a short-circuited W(110)/Hf0.5Zr0.5O2(001)/W(110) capacitor with a polar Pca2_1 film (8 cation planes thick, ordered alloy, bcc W strained to fit the film, abrupt single-domain model, polarization counted from cubic fluorite, with Ta in place of all the outermost cations and 1/2 O added for each outermost cation at its top interface) was studied in LDA on r²SCAN+rVV10 geometries (remark: not checked against measurements; such voltages were far off in lab checks, mostly with the wrong sign), where its built-in voltage (top electron barrier minus bottom, at zero displacement field) equals -0.14 V. Within TASK on r²SCAN+rVV10 geometries, a short-circuited Mo(110)/Hf0.5Zr0.5O2(001)/Mo(110) capacitor with a polar Pca2_1 film (8 cation planes thick, ordered alloy, bcc Mo strained to fit the film, abrupt single-domain model, polarization counted from cubic fluorite, with 1/2 O removed for each outermost cation at its top interface) (remark: not checked against measurements; such voltages were far off in lab checks, mostly with the wrong sign) is found to have a built-in voltage (top electron barrier minus bottom, at zero displacement field) of -0.35 V.